First-principles data

cubic Ac(111) deposited on rhombohedral B$_{6}$O(10-11), coincidence cell 2 was studied in r2SCAN+rVV10 with HSE06 band edges (remark: this method failed a lab check: a barrier's change between two metals on one substrate), where its electron injection barrier equals 1.13 eV and its hole injection barrier equals 1.67 eV.
Within r2SCAN+rVV10 with HSE06 band edges, cubic Fe(110) deposited on cubic ZnAl$_{2}$O$_{4}$(110), coincidence cell 2 (remark: this method failed a lab check: a barrier's change between two metals on one substrate) is found to have an electron injection barrier of 2.33 eV and a hole injection barrier of 3.71 eV.
the Ru$_{2}$Si/Si(111) contact was studied in r2SCAN with HSE06 band edges, where its electron injection barrier equals 0.660 eV and its hole injection barrier equals 0.459 eV.
Within r2SCAN+rVV10 with HSE06 band edges, WSi$_{2}$N$_{4}$ monolayer in contact with Nb$_{2}$CS$_{2}$ (remark: this method failed a lab check: a barrier's change between two contacts, against spectra) is found to have an electron injection barrier of 2.34 eV and a hole injection barrier of 0.356 eV.
Within r2SCAN+rVV10 with HSE06 band edges, TaN(10-10) [P-62m] deposited on cubic BN(111)B, coincidence cell 3 (remark: this method failed a lab check: a barrier's change between two metals on one substrate) is found to have an electron injection barrier of 4.44 eV.
Within r2SCAN with HSE06 band edges, the Al/BAs(110) contact (remark: this method failed a lab check: a barrier's change between two contacts on one III–V crystal; this method failed a lab check: a barrier's change between two nitrides or other such compounds on Si or Ge) is found to have an electron injection barrier of 1.57 eV and a hole injection barrier of 0.196 eV.
Within r2SCAN+rVV10 with HSE06 band edges, hexagonal La(0001) deposited on cubic BAs(111)B, coincidence cell 2 (remark: this method failed a lab check: a barrier's change between two metals on one substrate) is found to have an electron injection barrier of 0.597 eV and a hole injection barrier of 1.16 eV.
Within r2SCAN+rVV10 with HSE06 band edges, Fm-3m Al(111) on F-43m ZnS(111)A, fit 2 (remark: this method failed a lab check: a barrier's change between two metals on one substrate) is found to have an electron injection barrier of 1.46 eV and a hole injection barrier of 1.94 eV. Measurements on Al on ZnS find a Schottky barrier for electrons of 0.8 eV (300 K, n-type; average where reported values spread).
hexagonal PdTe(10-10) deposited on cubic BaZrO$_{3}$(110) was studied in r2SCAN+rVV10 with HSE06 band edges (remark: this method failed a lab check: a barrier's change between two metals on one substrate), where its electron injection barrier equals 3.12 eV and its hole injection barrier equals 1.56 eV.
Within r2SCAN+rVV10 with HSE06 band edges, Fm-3m Al(111) on P3121 GaPO4(10-12), fit 2 (remark: this method failed a lab check: a barrier's change between two metals on one substrate) is found to have an electron injection barrier of 2.37 eV and a hole injection barrier of 4.34 eV.
Within r2SCAN+rVV10 with HSE06 band edges, P-62m TaN(10-10) on R-3c InF3(0001) (remark: this method failed a lab check: a barrier's change between two metals on one substrate) is found to have an electron injection barrier of 0.275 eV and a hole injection barrier of 6.16 eV.
Cmcm LaRh(010) on Fm-3m CaF2(111) was studied in r2SCAN+rVV10 with HSE06 band edges (remark: this method failed a lab check: a barrier's change between two metals on one substrate), where its electron injection barrier equals 1.85 eV and its hole injection barrier equals 7.64 eV.